DFT results

Formula, System, Theory, Remark, Mean cation Bader charge in cation layer 13 (counted from the polarization's positive face) [e], Mean cation Bader charge in cation layer 14 (counted from the polarization's positive face) [e], Mean cation Bader charge in cation layer 15 (counted from the polarization's positive face) [e], Mean cation Bader charge in cation layer 16 (counted from the polarization's positive face) [e]
a free-standing (011) film of 16 cation layers cut from polar orthorhombic (Pca21) HfO2, "polar axis c, bare, faces named by its polarization as cut", r2SCAN+rVV10, "not checked against measurements; the film left that phase as it relaxed, and what it became depends on the search; the phase may yet survive in DFT; a lower form may have been missed", 2.65, 2.64, 2.63, 2.61